First-principles data

ωB97M-V//r²SCAN+rVV10 gives triethylaluminium adsorbed on model SiOCH: methylated a-SiO2, 2.8 Si-CH3 nm⁻², 1.4 OH nm⁻² (1.45 nm² supercell) (remark: not checked against measurements; one patch of a glass that a learned potential made; the slab may have a lower form) an energy of molecular adsorption, with negative values meaning bound of -1.13 eV.